{"compound": "CoPTi", "space_group": "Pnma, orthorhombic", "method": "r2SCAN", "bulk modulus K [GPa]": 226}
{"compound": "Ba15CdCu8O48W8", "space_group": "P-4m2, tetragonal", "method": "r²SCAN+U", "bulk modulus K [GPa]": 126}
{"compound": "C8Lu3Nb6", "space_group": "P-31m, trigonal", "method": "r2SCAN", "bulk modulus K [GPa]": 215}
{"compound": "C2HfPbTi2", "space_group": "P63/mmc, hexagonal", "method": "r2SCAN", "bulk modulus K [GPa]": 156}
{"compound": "Co4KP3", "space_group": "P4/mmm, tetragonal", "method": "r2SCAN", "bulk modulus K [GPa]": 83}
{"compound": "Ba3CsHfO13PtRbTa2", "space_group": "Cmcm, orthorhombic", "method": "r²SCAN+rVV10", "bulk modulus K [GPa]": 112}
{"compound": "AlCoW8", "space_group": "Cmmm, orthorhombic", "method": "r2SCAN", "bulk modulus K [GPa]": 276}
{"compound": "AsGaRu2", "space_group": "P21, monoclinic", "method": "r2SCAN", "bulk modulus K [GPa]": 177}
{"compound": "AgAuPdZr", "space_group": "Pmn21, orthorhombic", "method": "r2SCAN", "bulk modulus K [GPa]": 150}
{"compound": "O8PbSn3", "space_group": "Cmmm, orthorhombic", "method": "r²SCAN+rVV10", "bulk modulus K [GPa]": 196}
{"compound": "Er2Mg11Si", "space_group": "P4/nmm, tetragonal", "method": "r2SCAN", "bulk modulus K [GPa]": 46}
{"compound": "Ta3N5", "space_group": "Cmcm", "method": "r2SCAN", "bulk modulus K [GPa]": 259}
{"compound": "AlAsS4Zn4", "space_group": "I-4, tetragonal", "method": "r2SCAN", "bulk modulus K [GPa]": 72}
{"compound": "Lu8O11", "space_group": "Cc, monoclinic", "method": "r2SCAN", "bulk modulus K [GPa]": 147}
{"compound": "Sr2ThSi4O12", "space_group": "P4/nbm", "method": "r2SCAN", "bulk modulus K [GPa]": 128}
{"compound": "orthorhombic copper(II) telluride", "method": "r2SCAN", "bulk modulus K [GPa]": 19}